Calculated properties

| compound | space group | case | functional | remark | result |
|---|---|---|---|---|---|
| Al2IrTi | I-4m2, No. 119 | (1 0 0) surface, 7.8 Å thick | hybrid DFT (HSE06) | doubtful: it includes the strain energy of another functional's geometry | surface energy σ 1.90 J/m^2 |
| BeCdHgTe3 | Cm | (010) surface, 6.5 Å film | HISS+SOC | - | theoretical bandgap energy 2.37 eV |
| Al3Ni2Ru3Ti2 | P4mm, No. 99 | - | PBEsol+DMFT | - | largest lasting magnetic moment of any d shell in the paramagnetic regime 0.078 μB; largest unscreened (instantaneous) d-shell local moment 1.575 μB; effective mass enhancement 1.153 |
| Ti4Fe2PdPtSb4 | I-4 | - | MACE-MPA-0 (machine-learned potential) | - | formation energy -0.61 eV atom⁻¹ |
| ScSbO4 | C2/c | neutral Sc vacancy, 24-atom cell | DFT (r2SCAN) | - | total magnetic moment per cell 3 μB; maximum site-projected spin moment 0.677 μB |
| In4Cu2Sr3 | C2/m, No. 12 | (1 1 0) surface, 8.6 Å thick | DFT (r2SCAN) | doubtful: the cells may differ in a second way, such as a distortion that only some of them made, so their differences needn't come from the stated change | average DOS within approximately ±0.2 eV of the Fermi level 0.724 states/eV per atom |
| reidite (ZrSiO4) | I4_1/a, No. 88 | point defect K(Zr), site fraction 1/4 | r²SCAN+rVV10 | - | total magnetic moment per cell 3 μB; maximum site-projected spin moment 0.416 μB |
| YK3Cl6 | R-3, No. 148 | - | DFT (r2SCAN) | doubtful | hole eff. mass (directional harmonic avg.) 1.587 mₑ |
| Cu3RuLa4 | Pmm2, No. 25 | point defect Au(Cu) (next to 7 La and 2 Ru), site fraction 1/12 | DFT (PBEsol) | - | average DOS within approximately ±0.4 eV of the Fermi level 0.861 states/eV per atom |
| BiNiLaBaO6 | Cm, No. 8 | - | PBEsol+DMFT | - | largest lasting magnetic moment of any d shell in the paramagnetic regime 0.209 μB; largest unscreened (instantaneous) d-shell local moment 1.277 μB |
| Sc4S5Se | C2/m | Ca substituting for Sc (next to 5 S and 1 Se), 12.5% Ca | DFT (PBEsol) | - | a-axis lattice constant 16.82 angstrom; cell length b 3.776 angstrom; unit cell dimension c 7.164 angstrom; mean dopant–neighbour distance over the 6 closest atoms 2.786 angstrom; volumetric strain based on volume per atom -3.818 % |
| PbCuF6 | P-1, No. 2 | point defect Ga(Cu), site fraction 1/4 | r²SCAN+rVV10 | - | energy of substitution -3.89 eV |